formula & space group & functional & remark & result \\
\hline
triclinic CuCo₂As₂O₈ & P-1 & r2SCAN+rVV10 & doubtful & hole effective mass (harmonic mean over directions) 5.643 m0 \\
HfZrCTe & P-3m1 & MACE-MPA-0 (machine-learned potential) & without LO-TO splitting & highest optical phonon frequency at Γ 430 cm-1 \\